Simulation summary

compound	space group	case	method	remark	result
Nb$_{5}$WMn$_{4}$	P4/mmm	(101) surface, film 12.0 angstroms in thickness	r2SCAN	-	density of states within about 0.2 eV of the Fermi level 0.586 states/eV per atom; spin polarisation near the Fermi level 3.05 %; largest spin moment on one atom 4.142 μB
Ti$_{5}$Ru$_{4}$Pd	P4/mmm	(101) surface, film 9.0 angstroms in thickness	r2SCAN	-	density of states within about 0.2 eV of the Fermi level 0.761 states/eV per atom
YSc2ZrSb2	I4mm	-	r2SCAN	-	density of states within about 0.2 eV of the Fermi level 0.960 states/eV per atom
CuIn4	P4/nbm	(001) surface, 5.8 Å film	HSE06	-	density of states within about 0.2 eV of the Fermi level 0.374 states/eV per atom
Ca$_{5}$Ag$_{4}$Zn	P4/mmm	-	SOGGA	-	density of states within about 0.2 eV of the Fermi level 0.736 states/eV per atom
MgHfPtZn	F-43m	(110) surface, 6.8 Å film	r2SCAN+D3(BJ)+SOC	-	density of states within about 0.2 eV of the Fermi level 0.604 states/eV per atom
V$_{7}$W$_{6}$	R-3m	(10-11) surface, film 8.4 angstroms in thickness	PBEsol	-	density of states within about 0.2 eV of the Fermi level 1.198 states/eV per atom
FePt$_{2}$Zn	P4/mmm	-	r2SCAN	-	density of states within about 0.2 eV of the Fermi level 0.396 states/eV per atom; mean Fermi velocity 6.328 10⁵ m/s; spin polarisation near the Fermi level -42.43 %; shear modulus (Hill average) 81.14 GPa; Young's modulus (Hill average) 215.0 GPa; elastic constant C11 344.8 GPa
ScHfCu	-	film with its surfaces parallel to the (100) planes, ~8 Å thick	MGGAC	-	density of states within about 0.2 eV of the Fermi level 1.044 states/eV per atom
Ti$_{2}$NbRh$_{3}$	P4/mmm	(110) surface, film 8.2 angstroms in thickness	r2SCAN	-	density of states within about 0.2 eV of the Fermi level 0.799 states/eV per atom
TaNbW$_{4}$	P-3m1	(11-20) surface, film 9.0 angstroms in thickness	r2SCAN+D3(BJ)	-	density of states within about 0.2 eV of the Fermi level 0.658 states/eV per atom
BaIr$_{2}$	P4$_{3}$32	(001) surface, film 8.4 angstroms in thickness	TASK	-	density of states within about 0.2 eV of the Fermi level 0.585 states/eV per atom
DyNiIn2	Cmcm	(001) surface, 3.7 Å film	r2SCAN	-	density of states within about 0.2 eV of the Fermi level 1.440 states/eV per atom; spin polarisation near the Fermi level -21.26 %; largest spin moment on one atom 4.469 μB
MnFe2PdNi2	P4mm	-	vdW-DF	-	density of states within about 0.2 eV of the Fermi level 0.747 states/eV per atom; spin polarisation near the Fermi level -50.30 %; largest spin moment on one atom 3.411 μB
AlBiS$_{2}$	P2/c	(001) surface, film 11.8 angstroms in thickness	HSE06	-	density of states within about 0.2 eV of the Fermi level 0.140 states/eV per atom
ScAu$_{2}$AgGa$_{2}$	P-3m1	-	r2SCAN	-	density of states within about 0.2 eV of the Fermi level 0.461 states/eV per atom
Ti2Mo2Ru	I4/mmm	(110) surface, 8.7 Å film	r2SCAN+D3(BJ)-ATM	-	density of states within about 0.2 eV of the Fermi level 0.687 states/eV per atom
ScAuCuGa	F-43m	(110) surface, 4.5 Å film	PBEsol	-	density of states within about 0.2 eV of the Fermi level 0.498 states/eV per atom
Ti$_{2}$NbAl$_{3}$	P-3m1	-	HSE06	-	density of states within about 0.2 eV of the Fermi level 0.384 states/eV per atom
inverse Heusler Fe$_{2}$CoAl	-	-	PBEsol	-	density of states within about 0.2 eV of the Fermi level 0.780 states/eV per atom; mean Fermi velocity 2.288 10⁵ m/s; spin polarisation near the Fermi level -26.36 %; shear modulus (Hill average) 101.5 GPa; Young's modulus (Hill average) 260.4 GPa; elastic constant C11 269.5 GPa
BaCa	P4/nmm	(001) surface, film 9.0 angstroms in thickness	r2SCAN	-	density of states within about 0.2 eV of the Fermi level 1.481 states/eV per atom
SrTl	-	film with its surfaces parallel to the (110) planes, ca. 8 Å thick, outermost strontium exchanged for magnesium	HSE06	doubtful	density of states within about 0.2 eV of the Fermi level 0.615 states/eV per atom
NiAu$_{2}$Sn$_{4}$	C2/m	(001) surface, film 17.3 angstroms in thickness	PBEsol	-	density of states within about 0.2 eV of the Fermi level 0.431 states/eV per atom
AgCu$_{9}$	P4/m	(110) surface, film 12.2 angstroms in thickness	PBEsol+D3	doubtful	density of states within about 0.2 eV of the Fermi level 0.280 states/eV per atom
Ru5Ir4	I4/mmm	(100) surface, 4.0 Å film	HSE06	-	density of states within about 0.2 eV of the Fermi level 0.825 states/eV per atom
Zr$_{2}$GaC	R3m	(11-20) surface, film 8.2 angstroms in thickness	HSE06	-	density of states within about 0.2 eV of the Fermi level 0.470 states/eV per atom
Cr$_{2}$ZnC	R-3m	-	LDA	-	density of states within about 0.2 eV of the Fermi level 0.990 states/eV per atom; mean Fermi velocity 2.394 10⁵ m/s
Cr2Mn	P-3m1	(0001) surface, 12.2 Å film	BLYP	doubtful	density of states within about 0.2 eV of the Fermi level 1.381 states/eV per atom
CoAu$_{2}$Zn$_{5}$	I4/mmm	(100) surface, film 7.9 angstroms in thickness	HSEsol	-	density of states within about 0.2 eV of the Fermi level 0.250 states/eV per atom
trirutile Cr$_{2}$WO$_{6}$	-	(100) surface, film 4.6 angstroms in thickness	PBEsol	not the ground state	density of states within about 0.2 eV of the Fermi level 0.374 states/eV per atom; spin polarisation near the Fermi level 97.18 %; largest spin moment on one atom 2.292 μB
SrMgAu	Pnma	(010) surface, 6.7 Å film	PBEsol	-	density of states within about 0.2 eV of the Fermi level 0.649 states/eV per atom
Ba$_{2}$Pt$_{6}$AlP	R-3m	-	OFR2	-	density of states within about 0.2 eV of the Fermi level 0.407 states/eV per atom